Simulation summary

GGA-PBEsol gives Sn diffusion along the Σ3 (111)[1-10] symmetric tilt grain boundary in bcc Mo (remark: the same calculation in r2SCAN missed its lab check) a segregation energy relative to the most stable site in bulk Mo (negative = favourable) of -0.99 eV.